{"formula": "Tl2PbHgCl6", "sg": "#146", "xc": "r²SCAN+rVV10", "average Bader charge of Tl [e]": 0.78, "average Bader charge of Pb [e]": 1.33, "average Bader charge of Hg [e]": 0.97, "average Bader charge of Cl [e]": -0.64}
{"formula": "Sc2Cu3Al", "sg": "P63/mmc", "xc": "r2SCAN meta-GGA", "average Bader charge of Sc [e]": 1.49, "average Bader charge of Cu [e]": -1.18, "average Bader charge of Al [e]": 0.57}
{"formula": "CoZnAs", "sg": "#129", "xc": "r2SCAN meta-GGA", "average Bader charge of Co [e]": 0.03, "average Bader charge of Zn [e]": 0.52, "average Bader charge of As [e]": -0.54}
{"formula": "V5CrGe2", "sg": "#115", "xc": "r2SCAN meta-GGA", "average Bader charge of V [e]": 0.53, "average Bader charge of Cr [e]": 0.03, "average Bader charge of Ge [e]": -1.34}
{"formula": "C16H13BBrNO2", "sg": "P21", "xc": "r²SCAN+rVV10", "average Bader charge of C [e]": 0.06, "average Bader charge of H [e]": 0.06, "average Bader charge of B [e]": 2.28, "average Bader charge of O [e]": -1.33, "average Bader charge of N [e]": -1.29, "average Bader charge of Br [e]": -0.11}
{"formula": "GdBiCu2O2Se2", "sg": "#99", "xc": "r2SCAN meta-GGA", "average Bader charge of Gd [e]": 2.06, "average Bader charge of Bi [e]": 1.80, "average Bader charge of Cu [e]": 0.36, "average Bader charge of O [e]": -1.30, "average Bader charge of Se [e]": -0.99}
{"formula": "YPtP", "sg": "#194", "xc": "r2SCAN meta-GGA", "average Bader charge of Y [e]": 1.86, "average Bader charge of Pt [e]": -1.16, "average Bader charge of P [e]": -0.71}
{"formula": "NaUO3Cl", "sg": "P21/m", "xc": "r²SCAN+rVV10", "average Bader charge of Na [e]": 0.90, "average Bader charge of U [e]": 2.97, "average Bader charge of O [e]": -1.06, "average Bader charge of Cl [e]": -0.68}
{"formula": "HfTi4Se8", "sg": "R-3m", "xc": "r2SCAN meta-GGA", "average Bader charge of Hf [e]": 2.02, "average Bader charge of Ti [e]": 1.62, "average Bader charge of Se [e]": -1.06}
{"formula": "InTi5Se8", "sg": "#12", "xc": "r2SCAN meta-GGA", "average Bader charge of In [e]": 0.71, "average Bader charge of Ti [e]": 1.58, "average Bader charge of Se [e]": -1.08}
{"formula": "AlNbO4", "sg": "P2/c", "xc": "r2SCAN meta-GGA", "average Bader charge of Al [e]": 2.60, "average Bader charge of Nb [e]": 2.90, "average Bader charge of O [e]": -1.38}
{"formula": "Ca2Pt4GeSb3", "sg": "P-4m2", "xc": "r2SCAN meta-GGA", "average Bader charge of Ca [e]": 1.47, "average Bader charge of Pt [e]": -1.09, "average Bader charge of Ge [e]": 0.28, "average Bader charge of Sb [e]": 0.38}